In₅N₂P₂As in R3m, No. 160 by rev-vdW-DF2 => average DOS within approximately ±0.2 eV of the Fermi level 0.089 states/eV per atom
AgPd in P3m1, No. 156 by vdW-DF3-opt2 => calculated energy band gap 0.00 eV
YTiPdCu in F4̄3m, No. 216 by HISS => calculated energy band gap 0.00 eV
K₂FeGeTe₄ in I4̄2m, No. 121, +1% axial strain along [001] at fixed cross-section by SevenNet-l3i5+D3(BJ) (machine-learned potential) => lowest optical phonon frequency at Γ (imaginary shown as negative) 38.56 1/cm
Ga₃AlPAs₃ in Pmm2, No. 25 by r²SCAN+D4 => static dielectric constant κ 12.0
Rb4IBr3F4 in Amm2 by HISS => hole effective mass (harmonic mean over directions) 1.727 m_e, Voigt–Reuss–Hill shear modulus 6.37 GPa, Young's modulus (Voigt–Reuss–Hill average) 17.15 GPa, ω_max(Γ) of the simulation cell 307.6 1/cm, mixing enthalpy with respect to I4/mmm RbBrF and I4/mmm RbIF -7.855 meV/atom, VRH Poisson's ratio 0.346
Ti₂RhPtPb₂ in P6̄m2, No. 187 by HSE => lowest optical phonon frequency at Γ (imaginary shown as negative) 55.62 1/cm
Ti₄RhPd in P4/mmm, No. 123 by GGA-PBEsol => average DOS within approximately ±0.2 eV of the Fermi level 0.674 states/eV per atom, Voigt–Reuss–Hill shear modulus 71.80 GPa, Young's modulus (Voigt–Reuss–Hill average) 188.1 GPa, elastic stiffness constant C11 252.1 GPa, elastic stiffness constant C12 120.9 GPa, elastic stiffness constant C13 134.6 GPa
Mg₃Zn₂S₃Se₂ in R3m, No. 160, P = 3 GPa by CAM-B3LYP => calculated energy band gap 6.02 eV
ordered Cs₀.₅K₁.₅S in P4̄m2, No. 115 by MACE-MPA-0 (machine-learned potential) => lowest optical phonon frequency at Γ (imaginary shown as negative) 43.85 1/cm
TaPtGe in P2₁/m, No. 11 by LDA+SOC => average DOS within approximately ±0.2 eV of the Fermi level 0.382 states/eV per atom
MgYScHfO6 in R3, -1.2% biaxial strain in the (0001) plane by GGA-PBEsol => elastic strain energy 3.744 meV/atom, avg. in-plane stress (+ = tension) -4.199 GPa
CuAgB₂S₄ in I4̄, No. 82, (100) biaxial strain, ε = -1.2% by GGA-PBEsol => lowest optical phonon frequency at Γ (imaginary shown as negative) 60.53 1/cm
Ba₂AuP in Fm3̄m, No. 225 by WC => electron effective mass 0.14 m_e
GaSnIO₆ in P312, No. 149 by GGA-PBEsol => Debye temperature (elastic) 384.4 K
Cu₂HgSiSSe₃ in Cm, No. 8 by LDA (remark: doubtful: it includes the strain energy of another functional's geometry) => ΔE_f -0.32 eV/atom